DFT results

With HISS+SOC, we obtain for C8H21NO4S in P-1 a computed smallest direct gap of 8.681 eV.

With HSE06+D3(BJ), we obtain for AsSe in P21/c (at 2 GPa) a computed smallest direct gap of 1.851 eV.

With LDA, we obtain for Cu2In2Te3S in C2 (remark: doubtful: the gap is so narrow that the bands may be crossed or inverted) a computed band gap of 0.1 eV.

With r²SCAN, we obtain for CsTiSe2 in C2/c (-1% (100) biaxial strain) a magnetic moment of 0.2 μB per atom.